At the r2SCAN on HSE06 geometries level, the Y_{Al}–C_{N} complex in AlN (charge 0, spin 1/2, about C3v symmetry, nucleus: Al with 4 N at 1.90 to 1.92 Å, 2.73 Å from the atom with the most spin) shows a quadrupole coupling constant C_Q(²⁷Al) of 2.93 MHz and a Voronoi atomic spin population ρ of 0.004 electrons.
According to HSE06 hybrid DFT, the Zr_{Al}–Ge_{Al} complex in α-Al2O3 (charge -1, spin 1/2, about C3 symmetry, nucleus: Al with 6 O at 1.79 to 1.99 Å, 2.99 Å from the atom with the most spin, mean of 3 alike) has a quadrupole coupling constant C_Q(²⁷Al) of -4.63 MHz, a η_EFG of 0.82 and a Voronoi atomic spin population ρ of 0.001 electrons.